Simulation summary

compound; symmetry; case; functional; remark; result
4H-SiC; P6_3mc, hexagonal; Zn_C, 4H, hexagonal carbon site, -1 charge state with 1 unpaired electron, defect density 1e20 cm⁻³, electron-phonon scattering neglected, isotropic average; r²SCAN + T-matrix and Boltzmann transport; "this method missed its lab check on dopants that give free carriers; the defect's scattering is probably a little low; leaves out scattering by the defect's spin or reorientation; rough, as its electronic state depends on the k-points"; phonon thermal conductivity at room temperature with defect-induced force-constant changes but no mass difference 134 W/(m K)
C; Fd-3m; Ce on C's site, charge +2, no free-carrier scattering, 1e20 defects/cm³; r²SCAN + T-matrix and Boltzmann transport; this method missed its lab check on dopants that give free carriers; "lattice thermal conductivity at room temperature with defect scattering from the mass difference only 512 W/(m K); phonon thermal conductivity at room temperature with defect-induced force-constant changes but no mass difference 751 W/(m K)"
zinc-blende GaAs; -; Ni_i, charge state 0, 1×10²⁰ defects per cm³; HSE06 (partly with r²SCAN force constants) + T-matrix and Boltzmann transport; the same calculation in r2SCAN missed its lab check; "lattice thermal conductivity at room temperature with a boundary scattering length of 20 nm 5.68 W/(m K); lattice thermal conductivity at room temperature with a boundary scattering length of 100 nm 10.8 W/(m K); lattice thermal conductivity at room temperature with a boundary scattering length of 1000 nm 18.8 W/(m K)"
c-Si; -; Nb_Si, q = -1, 2 unpaired spins, without phonon-carrier scattering; HSE06 (partly with r²SCAN force constants) + T-matrix and Boltzmann transport; "the same calculation in r2SCAN missed its lab check on dopants that give free carriers; leaves out scattering by the defect's spin or reorientation; rough, as it's largely extrapolated to long waves; from a small supercell, whose images affect the defect strongly"; 300 K lattice thermal conductivity at a defect density of 1E21 cm-3 24.5 W/(m K)
wurtzite AlN; P63mc; B on N's site, charge -2, no free-carrier scattering, 1e20 defects/cm³, averaged over directions; r²SCAN + T-matrix and Boltzmann transport; "this method missed its lab check on dopants that give free carriers; the change in the bonds probably reaches beyond the atoms calculated"; lattice thermal conductivity at room temperature with defect scattering from the mass difference only 342 W/(m K)
ZnInGaO4; R3m, rhombohedral; Ti_In, ordered structure, charge state +1, phonon-carrier scattering neglected, directionally averaged; PBEsol (partly with r²SCAN force constants) + T-matrix and Boltzmann transport; "the same calculation in r2SCAN missed its lab check on dopants that give free carriers; the defect's scattering is probably a little low; the change in the bonds probably reaches beyond the atoms calculated; the real, disordered material conducts heat much less well"; "lattice thermal conductivity at room temperature for a defect concentration of 1 × 10¹⁷ cm⁻³ 23.2 W/(m K); lattice component of the thermal conductivity at room temperature with 1 × 10¹⁸ defects per cm³ 23.2 W/(m K); κ_lat(300 K) at a defect concentration of 1×10¹⁹ cm⁻³ 22.9 W/(m K); lattice contribution to the thermal conductivity at room temperature with 1 × 10²⁰ defects per cm³ 20.7 W/(m K); 300 K lattice thermal conductivity at a defect density of 1E21 cm-3 14.2 W/(m K)"
bixbyite In2O3; Ia-3, cubic; Pd_In, In position of site symmetry S6, defect charge +1, defect density 1E20/cm³, electron-phonon scattering not included; PBEsol (partly with r²SCAN force constants) + T-matrix and Boltzmann transport; "the same calculation in r2SCAN missed its lab check on dopants that give free carriers; the defect's scattering is probably a little low"; phonon thermal conductivity at room temperature with defect-induced force-constant changes but no mass difference 12.1 W/(m K)
monoclinic ZrO2; P21/c; B on Zr's site, charge -1, B relaxed off the site, like an interstitial beside a vacancy, no free-carrier scattering, 1e20 defects/cm³, axes a < b < c; r²SCAN + T-matrix and Boltzmann transport; "this method missed its lab check on dopants that give free carriers; the defect's scattering is probably a little low; the host's anharmonic force constants fit less well than usual"; "κ_ph (∥ a, 300 K) 8.23 W/(m K); lattice contribution to the thermal conductivity along [010] at room temperature 9.45 W/(m K); lattice thermal conductivity perpendicular to the ab plane at room temperature 7.41 W/(m K)"
corundum-type Ga2O3; -; vacancy on O's site, q = +2, without phonon-carrier scattering, orientational average; HSE06 (partly with r²SCAN force constants) + T-matrix and Boltzmann transport; "the same calculation in r2SCAN missed its lab check on dopants that give free carriers; the defect's scattering is probably a little low; the change in the bonds probably reaches beyond the atoms calculated; a lower structure may have been missed; this charge state may not be the stable one"; "lattice thermal conductivity at room temperature for a defect concentration of 1 × 10¹⁷ cm⁻³ 14.7 W/(m K); lattice component of the thermal conductivity at room temperature with 1 × 10¹⁸ defects per cm³ 14.7 W/(m K); κ_lat(300 K) at a defect concentration of 1×10¹⁹ cm⁻³ 14.4 W/(m K); lattice contribution to the thermal conductivity at room temperature with 1 × 10²⁰ defects per cm³ 12.6 W/(m K); 300 K lattice thermal conductivity at a defect density of 1E21 cm-3 7.14 W/(m K)"
β-Si3N4; P63/m; interstitial H, charge -1, no free-carrier scattering, 1e20 defects/cm³, averaged over directions; HSE06 (partly with r²SCAN force constants) + T-matrix and Boltzmann transport; "the same calculation in r2SCAN missed its lab check on dopants that give free carriers; the defect's scattering is probably a little low; this method makes the pure crystal's conductivity far too high"; phonon thermal conductivity at room temperature including only the defect's force-constant perturbation and not its mass 141 W/(m K)
zinc-blende BN; -; Co_B, q = -1, 3 unpaired spins, without phonon-carrier scattering; HSE06 (partly with r²SCAN force constants) + T-matrix and Boltzmann transport; "the same calculation in r2SCAN missed its lab check on dopants that give free carriers; the defect's scattering is probably a little low; leaves out scattering by the defect's spin or reorientation"; "lattice thermal conductivity at room temperature for a defect concentration of 1 × 10¹⁷ cm⁻³ 900 W/(m K); lattice component of the thermal conductivity at room temperature with 1 × 10¹⁸ defects per cm³ 866 W/(m K); κ_lat(300 K) at a defect concentration of 1×10¹⁹ cm⁻³ 713 W/(m K); lattice contribution to the thermal conductivity at room temperature with 1 × 10²⁰ defects per cm³ 372 W/(m K); 300 K lattice thermal conductivity at a defect density of 1E21 cm-3 120 W/(m K)"
zinc-blende InP; -; vacancy on P's site, charge state +1, free-carrier scattering neglected; r²SCAN + T-matrix and Boltzmann transport; "this method missed its lab check on dopants that give free carriers; the defect's scattering is probably a little low; rough, as it's largely extrapolated to long waves; a lower structure may have been missed; this charge state may not be the stable one"; 300 K lattice thermal conductivity at a defect density of 1E21 cm-3 4.95 W/(m K)
alpha-Al2O3; R-3c, rhombohedral; Se_O, charge state 0, 1×10²⁰ defects per cm³; HSE06 (partly with r²SCAN force constants) + T-matrix and Boltzmann transport; the same calculation in r2SCAN missed its lab check; "lattice thermal conductivity perpendicular to the c axis at room temperature 26.5 W/(m K); κ_L ∥ c at room temperature 27.2 W/(m K)"
zinc-blende BP; F-43m, cubic; Sb_B, net charge +1, 1 unpaired e⁻, 1E20 defects/cc, free-carrier scattering omitted; r²SCAN + T-matrix and Boltzmann transport; "this method missed its lab check on dopants that give free carriers; leaves out scattering by the defect's spin or reorientation"; "lattice thermal conductivity at room temperature with defect scattering from the mass difference only 136 W/(m K); phonon thermal conductivity at room temperature with defect-induced force-constant changes but no mass difference 188 W/(m K)"
cubic BAs; F-43m; Cr on B's site, charge +1, 2 unpaired electrons, no free-carrier scattering; PBEsol (partly with r²SCAN force constants) + T-matrix and Boltzmann transport; "the same calculation in r2SCAN missed its lab check on dopants that give free carriers; leaves out scattering by the defect's spin or reorientation; from a small supercell, whose images affect the defect strongly"; "lattice thermal conductivity at room temperature for a defect concentration of 1 × 10¹⁷ cm⁻³ 1230 W/(m K); lattice component of the thermal conductivity at room temperature with 1 × 10¹⁸ defects per cm³ 1020 W/(m K); κ_lat(300 K) at a defect concentration of 1×10¹⁹ cm⁻³ 456 W/(m K); lattice contribution to the thermal conductivity at room temperature with 1 × 10²⁰ defects per cm³ 124 W/(m K)"
baddeleyite-type HfO2; -; averaged over crystallographic directions; r²SCAN + Boltzmann transport (3- and 4-phonon scattering); "not checked against measurements; the host's anharmonic force constants fit less well than usual"; isotopically pure lattice thermal conductivity at room temperature 13.1 W/(m K)